Simulation summary

formula  symmetry  case  theory  remark  result
La2Rh4ZnGe3  C222  -  HSE  -  density of states within about 0.4 eV of the Fermi level 0.476 states/eV per atom
monoclinic cerium diphosphide(010) surface  P2₁/c, #14  6.2 Å film  BEEF-vdW  doubtful: it includes the strain energy of another functional's geometry  surface energy 0.76 J/m2
monoclinic RbNaCuAs  P2₁/m, #11  neutral copper-on-arsenic antisite defect, 32-atom cell, from the pure elements  r²SCAN+SOC  doubtful: it includes the strain energy of another functional's geometry  formation energy 3.86 eV
tetragonal Co₂ZrSi₂  I4/mmm, #139  sodium-for-zirconium substitution, 1 in 5  r²SCAN  -  density of states within about 0.4 eV of the Fermi level 0.458 states/eV per atom
Cs5Hg19  I4/m  -  MS0  doubtful: it includes the strain energy of another functional's geometry  formation energy -0.29 eV/atom
monoclinic ordered Bi₂Sn₀.₅Si₀.₅O₅  Cm, #8  -  r²SCAN  -  density 7.874 g/cm³; mean distance to the nearest neighbour 1.953 Å; lattice constant a 5.533 Å; lattice constant b 15.98 Å; lattice constant c 5.451 Å; β of the conventional cell 91.21 °
monoclinic CaMgF₄  C2/c, #15  neutral missing calcium atom, 24-atom cell  HSE12s  -  theoretical widest gap near the Fermi level 5.983 eV; theoretical gap between filled and empty levels 0.051 eV; net spin moment of the cell 2 μB; largest spin moment on one atom 0.503 μB
rhombohedral KIrSe₂(112̄0) surface  R3̄m, #166  11.6 Å film  N12-SX  -  electron affinity 2.68 eV
monoclinic Hf₂TiS₅Se  Cm, #8  sheet, 3 layers  HSE06+D3  -  theoretical smallest direct gap 1.285 eV
monoclinic Al₃Ga₂N₃As₂  C2, #5  -  HSE  -  volume 14.7 Å³/atom
BaAl2S2Se2  Cccm  -  r²SCAN  -  theoretical band gap 3.77 eV
rhombohedral CuP₂BiSe₆  R3̄, #148  sheet, 1 layer  vdW-DF-cx  -  hole mass (harmonic mean over directions) 0.965 m_e
tetragonal La₂Au₃AgSi₄  P4̄m2, #115  neutral silver-on-gold antisite defect (5-fold site), 30-atom cell, from the pure elements  r²SCAN+rVV10  -  formation energy 0.98 eV
CoPt2Cu  P4/mmm  -  GGA-PBEsol  -  formation energy -0.12 eV/atom
triclinic RbSnCl₂I  P1̄, #2  -  MACE-MPA-0 (machine-learned potential)  -  lowest optical phonon at the zone centre (negative if imaginary) 22.14 cm⁻¹
HgIrCl6  C2  sheet, 1 layer  rev-vdW-DF2  -  formation energy -0.57 eV/atom
monoclinic AlB₂P₂As  P2₁, #4  neutral missing phosphorus atom (next to 4 B), 48-atom cell, from the pure elements  LDA  doubtful: it includes the strain energy of another functional's geometry  formation energy 4.85 eV
hexagonal V₂SiN₂S₂(112̄0) surface  P6̄m2, #187  4.5 Å film  HSE  -  theoretical band gap 0.00 eV
cubic Ni₃Sn₇  Im3̄m, #229  neutral tin-on-nickel antisite defect, 40-atom cell, Sn-rich  r²SCAN+rVV10  -  formation energy 1.66 eV
tetragonal ordered In₀.₆Ga₀.₄N  I4̄m2, #119  aluminum-for-gallium substitution, 1 in 10  r²SCAN  -  substitution energy -1.82 eV
tetragonal Fe₄Pd₅(100) surface  I4/mmm, #139  8.0 Å film  GAM  -  theoretical band gap 0.00 eV
Zr4NbZn5  P4/mmm  neutral Zn vacancy (site 2 of 3), 40-atom cell  GGA-PBEsol  -  density of states within about 0.4 eV of the Fermi level 0.650 states/eV per atom
monoclinic CaSc₄Se₅  C2/m, #12  neutral calcium-on-scandium antisite defect (site 1 of 2), 30-atom cell  OFR2  -  density of states within about 0.4 eV of the Fermi level 0.464 states/eV per atom
tetragonal La₂ScRh₄P₃  P4̄m2, #115  arsenic-for-phosphorus substitution (8-fold site), 1 in 12  HSE  doubtful: it includes the strain energy of another functional's geometry  substitution energy 0.02 eV
tetragonal AgCuSn  I4/mmm, #139  -  GGA-PBEsol  -  theoretical band gap 0.00 eV
rhombohedral W₇Co₆(101̄1) surface  R3̄m, #166  4.1 Å film  HSE  -  theoretical band gap 0.00 eV
ZrCo4Ge6  I-42m  (100) surface, 9.2 Å film  HISS  doubtful: it includes the strain energy of another functional's geometry  surface energy 1.83 J/m2
CaRhZn  Pnma  -  HSE  -  density of states within about 0.4 eV of the Fermi level 0.329 states/eV per atom
monoclinic In₃Al₂NP₄  Cm, #8  -  HSE12+SOC  -  theoretical band gap 1.54 eV
orthorhombic ordered In₀.₁₂₅Ga₀.₈₇₅P  Amm2, #38  arsenic-for-phosphorus substitution (site 3 of 4), 1 in 16  GGA-PBEsol  -  substitution energy 0.20 eV
Cr2Ta2C3  C2/m  -  GGA-PBEsol  -  shortest distance between two atoms 1.942 Å
La2Au4GaSi3  P-4m2  Ge substituting for Si (4-fold site), 1 in 12  PET-MAD-S 1.6 (machine-learned potential)  -  substitution energy 0.03 eV